First-principles data

Q: What does HSE06 on r²SCAN geometries give for a Ga atom (bonded to 4 O at 1.84 to 1.95 Å) in low-density non-crystalline InGaZnO4 (mass density 4.75 g/cm³) (non-defective cell, melt-quench realization 5) (remark: such values missed their lab check; a learned potential made the glass)?
A: The C_Q(⁷¹Ga) is 36.6 MHz.